Calculated properties

GaN(1-100)–SiO2 interface structure, Ga atom (bonded to 3 N at 1.98 to 2.03 Å and 1 Ga at 2.62 Å; 1.8 Å from the defect's centre; 3.8 Å into the GaN from the interface) at an N vacancy (charge -1; 4.4 Å into the GaN from the interface) in a stack | HSE06 hybrid DFT (remark: one small model of the interface) | IAO atomic charge of gallium in the electronic ground state 0.54 e
α-cristobalite SiO2(101) with 2.4 OSiMe3 and 2.4 OH per nm², C atom (in a molecule with no bond to the surface; bonded to 3 H and N; one of 2 alike) of intact adsorbed 1,3-dimethylimidazol-2-ylidene, coverage 0.61 per nm² | PBEsol ΔSCF on r²SCAN+rVV10 geometries (remark: not checked against measurements; one of several forms of this termination) | core-level C 1s binding-energy shift (relative to C bonded to 3 H and N in gaseous IMe) -0.62 eV
Ir(Me-amd)(CO)2 adsorbed on Ir(111) precovered with 23.6 B per nm², 1.61 nm² cell, Me-amd: N,N'-dimethylacetamidinate | rev-vdW-DF2 (remark: this method missed its lab check on clean surfaces; the surface itself rearranges; the layer rearranges into a higher form than its reference, and a lower one may exist; the search may have missed a lower arrangement of the layer) | adsorption energy ΔE_ads (exothermic negative) -3.22 eV | change in E_ads with respect to the pristine surface (positive = less strongly bound) 0.17 eV
GaAl3P4 [P-43m], S on P's site, an ordered alloy, in the growth that favours it most, with chemical potentials relative to the elements of -1.78 eV for S and -1.05 eV for P | r²SCAN with HSE06 band edges + a hydrogenic model with r²SCAN's band mass (remark: not checked against measurements) | formation energy (charge 0, Fermi level at VBM) 1.14 eV
In-Ga-Zn oxide (amorphous, 2:3:1 metal atomic ratio), O atom (bonded to 1 In, 1 Ga and 1 Zn; 2.43 Å from the defect) at an O vacancy (charge +2; the missing O was bonded to 1 In, 1 Ga and 1 Zn; nearest metals Zn at 1.7 Å, Ga at 1.9 Å, In at 2.3 Å, Ga at 3.5 Å and Ga at 3.8 Å) | r2SCAN meta-GGA (remark: not checked against measurements; a learned potential made the glass; without the cell's charged background, about 0.2 eV higher per unit of positive charge; with the core hole its sign may differ) | O 1s binding energy shift in the initial-state approximation, relative to the O mean in the pristine film 0.10 eV | defect-induced initial-state shift in the O 1s binding energy of the same atom 0.82 eV
α-Al2O3 (1-102) surface without adsorbates, etch step CH3Cl(g) → CH3 (on 1 O) + Cl (on 1 Al) (CH3Cl breaking its C-Cl bond), simulation cell of 1.22 nm² | RPBE//r²SCAN+rVV10 (remark: not checked against measurements) | Ea (from the adsorbed state) 1.62 eV | relative TS energy (separated reactants = 0) 1.60 eV | activation energy of the reverse reaction 1.95 eV
SiH3Cl(ads) → SiH3(ads) + Cl(ads) on Si-terminated PtSi(011), axes b < a < c, at an Pt precoverage of 17.7 nm⁻², in-plane cell area 1.58 nm² | harmonic transition-state theory on r²SCAN+rVV10//rev-vdW-DF2 (remark: the same calculation in rev-vdW-DF2 missed its lab check on clean surfaces' barriers; an adsorbed state may be short-lived; it may split as it lands; the path may rise further; only an estimate, as no saddle converged; further bonds break past the saddle) | log10(kf/s⁻¹) at 200 °C 12.7 | log10(kf/s⁻¹) at 300 °C 12.6 | log10(kf/s⁻¹) at 400 °C 12.5
decomposition of surface-bound Rh(CH2CHCH2)(CO)2 to surface-bound Rh(CH2CCH2)(CO)2 and H on Si-terminated MnP-type RhSi(011) (b < a < c) bearing an I precoverage of 7.6 per nm², in-plane cell area 1.58 nm² | harmonic transition-state theory on optB88-vdW//rev-vdW-DF2 (remark: the same calculation in rev-vdW-DF2 missed its lab check on clean surfaces' barriers; may be too fast, as any rise to the separated fragments isn't counted) | log10 γ (reaction probability per gas-phase collision with the surface, no blocking by the layer, 300 °C) -23.6
non-crystalline Ga-Zn oxide of metal composition Ga:Zn = 2:1, O atom (bonded to 3 Ga and 1 Zn; 2.77 Å from the defect) at an O vacancy (charge +2; the missing O was bonded to 3 Ga and 1 Zn; nearest metals Ga at 2.4 Å, Ga at 2.4 Å, Ga at 2.5 Å, Zn at 2.7 Å and Zn at 3.0 Å) | r2SCAN meta-GGA (remark: such values missed their lab check; a learned potential made the glass; includes a lasting rearrangement of the glass) | ¹⁷O quadrupolar coupling constant C_Q 3.77 MHz | asymmetry ηQ of the quadrupole coupling tensor 0.48
outward diffusion of F at the Ru/Si-terminated CsCl-type RuSi(110) surface, the most weakly bound atom of an adsorbed layer of 9.6 F atoms/nm² (7 per cell), with the others left on the surface, from its most stable site up to 2.15 Å deep to that on the surface | r²SCAN+rVV10 on rescaled rev-vdW-DF2 geometries (remark: not checked against measurements; a host atom moved far off its site; metastable, as a structure with a displaced host atom lies over 1 eV lower; the saddle leads to a state with a displaced host atom; not the effective barrier, as the route passes a lower minimum that would trap the atom) | saddle-point energy relative to the initial site, ZPE not included 0.22 eV
bilayer of GaSe-type Ga2SSe (S-Ga-Ga-Se from the bottom) on GaSe in AbbA BaaB stacking, registry given bottom first, anions in caps, strained to a shared lattice constant a | rev-vdW-DF2 (remark: not checked against measurements; sensitive to the choice of valence shells) | distance from the top atomic plane of the lower layer to the bottom atomic plane of the upper layer 3.195 angstrom
zircon (O4SiZr), Y–H complex (Y_Zr–H_i), charge 0, C1 symmetry, local vibrational mode: the 2nd highest of 4, a bend or wag of H across its bond to O | PBEsol at r²SCAN's lattice (remark: the structure may be metastable in r2SCAN) | harmonic frequency ω 1227 1/cm
AlPt [#198], freestanding 1.22 nm thick membrane with (100) surface orientation, made, thickness: 10 atomic layers, both terminations: Al/Pt, cut 0.92 Å above the next Al/Pt layer, top-face adsorbate: H (ordered, 4.2 atoms/nm²), T: 300 K, current: in-plane <100> axis of lower conductance | PBEsol on rescaled r²SCAN geometries (remark: not checked against measurements) | width-normalized ballistic conductance 4.32 G₀/nm | area-normalized ballistic conductance 0.275 ×10¹⁵ S/m² | area-normalized ballistic conductance relative to bulk 1.32 | electrical conductivity normalized to the bulk value for the same constant relaxation time 1.08 | ballistic conductance ratio G/G_clean (same crystallographic direction) 0.845
MgO [Fm-3m], Pd on Mg's site, net spin 0 μB at charge +2 and 1 μB at charge +1 | HSE06 hybrid DFT | generalized coordinate change ΔQ, charge states +2/+1 1.45 amu^½ Å | maximum atomic displacement between charge states +2 and +1 0.20 angstrom
diamond (Fd-3m) with Sb on 1.56% of the C sites (2.8×10²¹ cm⁻³), periodic array of neutral dopants, at the undoped r2SCAN lattice, no spin-orbit coupling | HSE06 on r²SCAN geometries (remark: not checked against measurements; the Fermi level is uncertain) | Fermi level position with respect to the conduction band edge (EF − Ec) 0.394 eV
bare (100) surface of ZrN, ordered monolayer of the amine C12H27N (R-NH2 → RNH2*, R = dodecyl), 2-molecule cell, 3.82 molecules/nm² | r²SCAN+rVV10 on rev-vdW-DF2 geometries (remark: this kind of calculation missed its lab check; such changes were mostly too negative) | work function difference (coated minus uncoated) -1.22 eV